Formula, Case, Functional, Remark, Result
gaseous SiMe2(nBu), name: butyldimethylsilicon, ωB97M-V//ωB97X-D3(BJ), not checked against measurements, vertical ionisation energy (VIE) 6.88 eV; adiabatic ionization energy (AIE) 5.59 eV; EA_vert 0.32 eV; E(neutral) − E(anion) at the anion's equilibrium geometry 1.53 eV
gaseous AlMe(NEt2), name: (diethylamido)(methyl)aluminium, ωB97M-V//ωB97X-D3(BJ), not checked against measurements, vertical ionisation energy (VIE) 6.90 eV; adiabatic ionization energy (AIE) 5.55 eV; EA_vert 0.73 eV; adiabatic EA 1.11 eV; E(neutral) − E(anion) at the anion's equilibrium geometry 1.34 eV
gaseous SnF3(NH2), name: amidotrifluorotin, ωB97M-V//ωB97X-D3(BJ), not checked against measurements, vertical ionisation energy (VIE) 11.55 eV; adiabatic ionization energy (AIE) 10.49 eV; EA_vert 0.60 eV; adiabatic EA 1.76 eV; E(neutral) − E(anion) at the anion's equilibrium geometry 3.35 eV
gaseous La(SiH3)Cl2, name: dichloro(silyl)lanthanum, ωB97M-V//ωB97X-D3(BJ), not checked against measurements, vertical ionisation energy (VIE) 8.53 eV; adiabatic ionization energy (AIE) 7.71 eV; EA_vert 1.33 eV; adiabatic EA 1.51 eV; E(neutral) − E(anion) at the anion's equilibrium geometry 1.60 eV
gaseous GaH2(NiPr2), name: (diisopropylamido)dihydridogallium, ωB97M-V//ωB97X-D3(BJ), -, vertical ionisation energy (VIE) 7.94 eV
gaseous BHCl2, name: dichloroborane, ωB97M-V//ωB97X-D3(BJ), -, vertical ionisation energy (VIE) 11.88 eV; adiabatic ionization energy (AIE) 11.31 eV
gaseous ReH4, name: rhenium tetrahydride, r2SCAN-D4//ωB97X-D3(BJ), not checked against measurements, vertical ionisation energy (VIE) 7.98 eV; adiabatic ionization energy (AIE) 8.01 eV; EA_vert 1.18 eV; adiabatic EA 1.35 eV; E(neutral) − E(anion) at the anion's equilibrium geometry 2.96 eV
gaseous BMe(OMe)2, name: dimethoxy(methyl)borane, r2SCAN-D4//ωB97X-D3(BJ), not checked against measurements, vertical ionisation energy (VIE) 9.90 eV; adiabatic ionization energy (AIE) 9.60 eV